DFT results

- ZnBe(SeCN)4 [P2_1]: HSE06 HSE06 band gap 4.42 eV
- NaCa3SbTe5 [Cm]: HSE06 HSE06 band gap 1.90 eV